We ran LAK ΔSCF on r2SCAN geometries on a Ga atom (neighbours O at 1.81, 1.82 and 1.86 Å; H at 1.61 Å; nearest metal Zn at 2.98 Å; 1.61 Å from the defect) at an O vacancy holding one H (charge +1; as H on metal; the missing O was bonded to 2 Ga and 1 Zn; nearest metals Ga at 1.7 Å, Zn at 1.8 Å, Ga at 2.1 Å, Zn at 3.6 Å and In at 3.6 Å) in amorphous InGaZnO4 (cooled at 3 K/ps) (remark: not checked against measurements; a learned potential made the glass; includes a lasting rearrangement of the glass; without the cell's charged background, about 0.2 eV higher per unit of positive charge) and found that its core-level Ga 2p binding-energy shift (relative to its element's mean in the defect-free film) is -0.07 eV.

We ran HSE06 ΔSCF on r2SCAN geometries on a Sc-on-Ga substitution in monoclinic gallium(III) oxide (charge 0, on the Ga site with 6 O at 1.94 to 2.07 Å, atom: Ga with 6 O at 1.95 to 2.07 Å, 4.6 Å from the defect) (remark: such values missed their lab check, which had only other elements) and found that its core-level Ga 2p binding-energy shift (relative to the same site in the perfect crystal) is 0.03 eV and its core-level Ga 2p binding-energy shift (relative to the mean over Ga's sites in the perfect crystal) is -0.01 eV.